Zn2SnGeO6 in Ima2 by MACE-MPA-0 (machine-learned potential) (remark: doubtful: the cell and its end members may not have kept one structure) -> ZnGeO3–ZnSnO3 mixing energy (Ibam endmembers as reference) -3.403 meV/atom
Zn4Sn3GeO12 in Cm, no. 8 by MACE-MPA-0 (machine-learned potential) (remark: doubtful: the cell and its end members may not have kept one structure) -> ZnGeO3–ZnSnO3 mixing energy (Ibam endmembers as reference) 3.601 meV/atom